DFT results

With ωB97M-V/SMD//B3LYP-D4, we obtain for the second transition state in the aqueous cleavage of the In-O bond of In(OH)2(H2O)-OGa(OH)2(H2O) (a cluster model of an oxide of In, Ga, Zn or Sn, such as IGZO or ITO) by HCl (3 further explicit waters, etchant at 1 mol/L, its parts already together, a path on which the metal first binds the new group; at this point: In-O breaks) an In(central)–O(leaving) Wiberg index of 0.07, a charge of the central In in Knizia's intrinsic atomic orbital scheme of 1.48 e and an IAO partial charge of the leaving oxygen atom of -0.88 e. Calculations on the second intermediate in the aqueous cleavage of the In-O bond of In(OH)2(H2O)-OSi(OH)3 (a cluster model of a silicate of In) by F⁻ (3 further explicit waters, etchant at 1 mol/L, a path on which the metal first binds the new group; at this point: with the bond whole and a new group other than water on the metal) with ωB97M-V/SMD//B3LYP-D4 yield an In(central)–O(leaving) Wiberg index of 0.21, a charge of the central In in Knizia's intrinsic atomic orbital scheme of 1.60 e, an IAO partial charge of the leaving oxygen atom of -0.89 e and a Wiberg bond index (WBI) for the new In-F bond of 0.42. Calculations on the intermediate in the aqueous cleavage of the In-O bond of In(OH)2(H2O)-OGa(OH)2(H2O) (a cluster model of an oxide of In, Ga, Zn or Sn, such as IGZO or ITO) by HF (3 further explicit waters, etchant at 1 mol/L, a path on which the metal first binds the new group; at this point: with the bond whole and a new group other than water on the metal) with ωB97M-V/SMD//B3LYP-D4 yield an In(central)–O(leaving) Wiberg index of 0.34, a charge of the central In in Knizia's intrinsic atomic orbital scheme of 1.61 e, an IAO partial charge of the leaving oxygen atom of -0.85 e and a Wiberg bond index (WBI) for the new In-F bond of 0.44. With ωB97M-V/SMD//B3LYP-D4, we obtain for the second intermediate in the aqueous cleavage of the In-O bond of In(OH)2(H2O)-OSi(OH)3 (a cluster model of a silicate of In) by HF (3 further explicit waters, etchant at 1 mol/L, a path on which the metal first binds the new group; at this point: with the bond whole and a new group other than water on the metal) an In(central)–O(leaving) Wiberg index of 0.22, a charge of the central In in Knizia's intrinsic atomic orbital scheme of 1.60 e, an IAO partial charge of the leaving oxygen atom of -0.89 e and a Wiberg bond index (WBI) for the new In-F bond of 0.43. With ωB97M-V/SMD//B3LYP-D4, we obtain for the first transition state in the aqueous cleavage of the In-O bond of [In(OH)3-OSi(OH)3]⁻ (a cluster model of a silicate of In) by HF (3 further explicit waters, etchant at 1 mol/L, a path on which the metal first binds the new group; at this point: In-F forms) an In(central)–O(leaving) Wiberg index of 0.52, a charge of the central In in Knizia's intrinsic atomic orbital scheme of 1.60 e, an IAO partial charge of the leaving oxygen atom of -1.08 e and a Wiberg bond index of the forming In–F bond of 0.09. Calculations on the second intermediate along the reaction coordinate for In–O cleavage by HF2⁻ in water (In2O3 modeled as an InF2(H2O)-OIn(OH)2(H2O) cluster) (3 further explicit waters, etchant at 1 mol/L, a path on which the metal first binds the new group; at this point: with the bond whole and a new group other than water on the metal) with ωB97M-V/SMD//B3LYP-D4 yield an In(central)–O(leaving) Wiberg index of 0.34, a charge of the central In in Knizia's intrinsic atomic orbital scheme of 1.63 e and an IAO partial charge of the leaving oxygen atom of -0.90 e. Calculations on the first intermediate in the aqueous cleavage of the In-O bond of In(OH)2(H2O)-OZn(OH)(H2O)2 (a cluster model of an oxide of In, Ga, Zn or Sn, such as IGZO or ITO) by HCl (3 further explicit waters, etchant at 1 mol/L, its parts already together, a path on which the metal first binds the new group; at this point: with the bond whole and a new group other than water on the metal) with ωB97M-V/SMD//B3LYP-D4 yield an In(central)–O(leaving) Wiberg index of 0.43, a charge of the central In in Knizia's intrinsic atomic orbital scheme of 1.44 e, an IAO partial charge of the leaving oxygen atom of -1.02 e and a Wiberg bond index (WBI) for the new In-Cl bond of 0.69. Calculations on the first saddle point on the reaction path for In–O bond rupture by HBr in water-solvated In(OH)2(H2O)-OIn(OH)2(H2O) (cluster model for In2O3) (3 further explicit waters, etchant at 1 mol/L, its parts already together, a path on which the metal first binds the new group; at this point: In-Br forms) with ωB97M-V/SMD//B3LYP-D4 yield an In(central)–O(leaving) Wiberg index of 0.39, a charge of the central In in Knizia's intrinsic atomic orbital scheme of 1.54 e, an IAO partial charge of the leaving oxygen atom of -0.90 e and a Wiberg bond index of the forming In–Br bond of 0.18. Calculations on the second transition state in the aqueous cleavage of the In-O bond of In(OH)2(H2O)-OZn(OH)(H2O)2 (a cluster model of an oxide of In, Ga, Zn or Sn, such as IGZO or ITO) by F⁻ (3 further explicit waters, etchant at 1 mol/L, a path on which the metal first binds the new group; at this point: In-O breaks) with ωB97M-V/SMD//B3LYP-D4 yield an In(central)–O(leaving) Wiberg index of 0.08, a charge of the central In in Knizia's intrinsic atomic orbital scheme of 1.61 e and an IAO partial charge of the leaving oxygen atom of -1.06 e. Calculations on aqueous-phase InF2(H2O)-OIn(OH)2(H2O) (before any attack on the bond shown by the dash, its lowest tautomer has a proton moved) with ωB97M-V/SMD//B3LYP-D4 yield an In(central)–O(leaving) Wiberg index of 0.42, a charge of the central In in Knizia's intrinsic atomic orbital scheme of 1.76 e, an IAO partial charge of the leaving oxygen atom of -0.90 e, an ε_HOMO of -10.895 eV and an ε_LUMO (orbital may be diffuse) of -0.275 eV. With ωB97M-V/SMD//B3LYP-D4, we obtain for the second transition state in the aqueous cleavage of the In-O bond of [In(OH)3-OSi(OH)3]⁻ (a cluster model of a silicate of In) by HF2⁻ (3 further explicit waters, etchant at 1 mol/L, a path on which the metal first binds the new group; at this point: In-F forms) (remark: continuum solvation is poor at so high a charge) an In(central)–O(leaving) Wiberg index of 0.43, a charge of the central In in Knizia's intrinsic atomic orbital scheme of 1.54 e, an IAO partial charge of the leaving oxygen atom of -1.05 e and a Wiberg bond index of the forming In–F bond of 0.09. With ωB97M-V/SMD//B3LYP-D4, we obtain for the first intermediate in the aqueous cleavage of the In-O bond of In(OH)2(H2O)-OIn(OH)2(H2O) (a cluster model of In2O3) by H2SO4 (3 further explicit waters, etchant at 1 mol/L, its parts already together, a path on which the metal first binds the new group; at this point: with the bond whole and a new group other than water on the metal) an In(central)–O(leaving) Wiberg index of 0.37, a charge of the central In in Knizia's intrinsic atomic orbital scheme of 1.57 e and an IAO partial charge of the leaving oxygen atom of -0.91 e. Calculations on the first intermediate in the aqueous cleavage of the In-O bond of [In(OH)3-OSi(OH)3]⁻ (a cluster model of a silicate of In) by HF (3 further explicit waters, etchant at 1 mol/L, a path on which the metal first binds the new group; at this point: with the bond whole and a new group other than water on the metal) with ωB97M-V/SMD//B3LYP-D4 yield an In(central)–O(leaving) Wiberg index of 0.43, a charge of the central In in Knizia's intrinsic atomic orbital scheme of 1.60 e, an IAO partial charge of the leaving oxygen atom of -1.07 e and a Wiberg bond index (WBI) for the new In-F bond of 0.35. Calculations on the third transition state in the aqueous cleavage of the In-O bond of In(OH)2(H2O)-OGa(OH)2(H2O) (a cluster model of an oxide of In, Ga, Zn or Sn, such as IGZO or ITO) by oxalic acid (3 further explicit waters, etchant at 1 mol/L, a path on which the metal first binds the new group; at this point: In-O breaks) with ωB97M-V/SMD//B3LYP-D4 yield an In(central)–O(leaving) Wiberg index of 0.05, a charge of the central In in Knizia's intrinsic atomic orbital scheme of 1.63 e and an IAO partial charge of the leaving oxygen atom of -0.92 e. With ωB97M-V/SMD//B3LYP-D4, we obtain for TS2 for In–O bond cleavage in In(OH)2(H2O)-OIn(OH)2(H2O) (In2O3 cluster model) by aqueous HF2⁻ (3 further explicit waters, etchant at 1 mol/L, a path on which the metal first binds the new group; at this point: In-F forms) an In(central)–O(leaving) Wiberg index of 0.38, a charge of the central In in Knizia's intrinsic atomic orbital scheme of 1.57 e, an IAO partial charge of the leaving oxygen atom of -0.91 e and a Wiberg bond index of the forming In–F bond of 0.10. Calculations on the third intermediate in the aqueous cleavage of the In-O bond of In(OH)2(H2O)-OIn(OH)2(H2O) (a cluster model of In2O3) by H3PO4 (3 further explicit waters, etchant at 1 mol/L, a path on which the metal first binds the new group; at this point: with the bond whole and a new group other than water on the metal) with ωB97M-V/SMD//B3LYP-D4 yield an In(central)–O(leaving) Wiberg index of 0.34, a charge of the central In in Knizia's intrinsic atomic orbital scheme of 1.55 e and an IAO partial charge of the leaving oxygen atom of -0.89 e. With ωB97M-V/SMD//B3LYP-D4, we obtain for the first intermediate in the aqueous cleavage of the In-O bond of [In(OH)3-OSi(OH)3]⁻ (a cluster model of a silicate of In) by HF2⁻ (3 further explicit waters, etchant at 1 mol/L, a path on which the metal first binds the new group; at this point: with the bond whole and a new group other than water on the metal) (remark: continuum solvation is poor at so high a charge) an In(central)–O(leaving) Wiberg index of 0.48, a charge of the central In in Knizia's intrinsic atomic orbital scheme of 1.58 e, an IAO partial charge of the leaving oxygen atom of -1.08 e and a Wiberg bond index (WBI) for the new In-F bond of 0.40. With ωB97M-V/SMD//B3LYP-D4, we obtain for the first transition state in the aqueous cleavage of the In-O bond of [In(OH)3-OSi(OH)3]⁻ (a cluster model of a silicate of In) by HF2⁻ (3 further explicit waters, etchant at 1 mol/L, a path on which the metal first binds the new group; at this point: In-F forms) (remark: continuum solvation is poor at so high a charge) an In(central)–O(leaving) Wiberg index of 0.49, a charge of the central In in Knizia's intrinsic atomic orbital scheme of 1.59 e, an IAO partial charge of the leaving oxygen atom of -1.06 e and a Wiberg bond index of the forming In–F bond of 0.10. With ωB97M-V/SMD//B3LYP-D4, we obtain for the transition state in the aqueous cleavage of the In-O bond of In(OH)2(H2O)-OZn(OH)(H2O)2 (a cluster model of an oxide of In, Ga, Zn or Sn, such as IGZO or ITO) by acid hydrolysis with H3O⁺ (3 further explicit waters, etchant at 1 mol/L, hydrolysis; at this point: In-O breaks) an In(central)–O(leaving) Wiberg index of 0.12, a charge of the central In in Knizia's intrinsic atomic orbital scheme of 1.63 e and an IAO partial charge of the leaving oxygen atom of -1.05 e. Calculations on the third transition state in the aqueous cleavage of the In-O bond of [In(OH)3-OSi(OH)3]⁻ (a cluster model of a silicate of In) by HCl (3 further explicit waters, etchant at 1 mol/L, its parts already together, a path on which the metal first binds the new group; at this point: In-O breaks) with ωB97M-V/SMD//B3LYP-D4 yield an In(central)–O(leaving) Wiberg index of 0.06, a charge of the central In in Knizia's intrinsic atomic orbital scheme of 1.45 e and an IAO partial charge of the leaving oxygen atom of -0.93 e. Calculations on the first intermediate in the aqueous cleavage of the In-O bond of In(OH)F(H2O)-OIn(OH)2(H2O) (a cluster model of In2O3) by H2O2 (keeping its O-O bond) (3 further explicit waters, etchant at 1 mol/L, a path on which the metal first binds the new group; at this point: with the bond whole and a new group other than water on the metal) with ωB97M-V/SMD//B3LYP-D4 yield an In(central)–O(leaving) Wiberg index of 0.36, a charge of the central In in Knizia's intrinsic atomic orbital scheme of 1.60 e and an IAO partial charge of the leaving oxygen atom of -0.89 e. Calculations on the second intermediate in the aqueous cleavage of the In-O bond of In(OH)2(H2O)-OZn(OH)(H2O)2 (a cluster model of an oxide of In, Ga, Zn or Sn, such as IGZO or ITO) by HF (3 further explicit waters, etchant at 1 mol/L, a path on which the metal first binds the new group; at this point: with the bond whole and a new group other than water on the metal) with ωB97M-V/SMD//B3LYP-D4 yield an In(central)–O(leaving) Wiberg index of 0.18, a charge of the central In in Knizia's intrinsic atomic orbital scheme of 1.61 e, an IAO partial charge of the leaving oxygen atom of -0.81 e and a Wiberg bond index (WBI) for the new In-F bond of 0.44. With ωB97M-V/SMD//B3LYP-D4, we obtain for the first reaction intermediate formed when the H2PO4⁻ ion cleaves the In-O bond of In(OH)2(H2O)-OIn(OH)2(H2O) (a model cluster for In2O3) in aqueous solution (3 further explicit waters, etchant at 1 mol/L, a path on which the metal first binds the new group; at this point: with the bond whole and a new group other than water on the metal) an In(central)–O(leaving) Wiberg index of 0.35, a charge of the central In in Knizia's intrinsic atomic orbital scheme of 1.58 e and an IAO partial charge of the leaving oxygen atom of -0.91 e.